DFT results

At the HSE level, MnAs2 in I212121 shows a calculated energy band gap of 1.26 eV.
According to an optimally tuned hybrid, B$_2$O$_3$NH$_3$ in R3 has a calculated energy band gap of 8.44 eV.
At the DD-r2SCANH with spin-orbit coupling level, lithium magnesium niobium oxide (Li$_2$MgNb$_4$O$_8$) in P2/m shows a calculated energy band gap of 2.43 eV.
According to DD-r2SCANH with spin-orbit coupling, potassium gold hydride (KAuH$_3$) in P4/mbm has a calculated energy band gap of 1.79 eV.
According to DD-r2SCANH with spin-orbit coupling, beryllium tin phosphide (BeSnP$_2$) in I-42d has a calculated energy band gap of 1.65 eV.
At the r²SCAN level, magnesium gallium arsenide (MgGa$_2$As$_2$) in R-3m shows a calculated energy band gap of 0.00 eV.
At the HSE level, ScSbTe$_3$ in R3m shows a calculated energy band gap of 0.93 eV.
At the r2SCAN0 level, calcium mercury oxide (Ca$_5$Hg$_6$O$_{11}$) in Cmcm shows a calculated energy band gap of 4.79 eV.
According to HSE, KTeO$_3$ in I4 has a calculated energy band gap of 1.68 eV.
At the r2SCAN+U level, WInZnLiO$_6$ in R3 (NSP calculation) shows a calculated energy band gap of 3.36 eV.
According to r2SCAN+rVV10, GaGeAsSe in P6$_3$mc has a calculated energy band gap of 0.70 eV.
At the HSE level, strontium cadmium oxide (SrCd$_3$O$_4$) in Cmmm shows a calculated energy band gap of 1.43 eV.